Calculated properties

melt-quenched amorphous InGaZnO4 (quench rate 270 K/ps), 12 O atoms (those within 4 Å of the defect) at an O vacancy (charge 0; the missing O was bonded to 1 In, 1 Ga and 1 Zn; nearest metals Zn at 1.3 Å, Ga at 2.0 Å, In at 2.4 Å, Ga at 3.2 Å and Ga at 3.5 Å) | r²SCAN (remark: not checked against measurements; a learned potential made the glass) | initial-state contribution to the mean oxygen 1s binding-energy shift from the same atoms in the absence of the defect 0.11 eV